Computed values

| formula | case | theory | remark | result |
|---|---|---|---|---|
| F at the Σ5 (210)[001] symmetric tilt grain boundary in fcc Cu | substituting for Cu, 3.5 solute atoms per nm² | PBEsol + Landauer transport | the same calculation in r2SCAN missed its lab check on pure metals' clean boundaries | specific resistance added to the clean boundary's 0.412 fΩ m²; specific resistance 0.552 fΩ m²; mean electron reflection probability 39.0 %; Landauer conductance per area 0.7075 ×10¹⁵ S/m² |
| interstitial oxygen at the asymmetric Σ27 grain boundary (1 -4 1)/(-11 -4 5) in body-centred cubic molybdenum (35.4° misorientation) | MLIP stability rank 74/87 (rank 1 most stable), solute coverage 0.79 atoms/nm² | PBEsol + Landauer transport | the same calculation in r2SCAN missed its lab check on pure metals' clean boundaries | specific resistance added to the clean boundary's 0.051 fΩ m²; specific resistance 0.960 fΩ m²; mean electron reflection probability (incident from the (1 -4 1) grain) 55.1 %; mean electron reflection probability (incident from the (-11 -4 5) grain) 54.4 %; Landauer conductance per area 0.5702 ×10¹⁵ S/m² |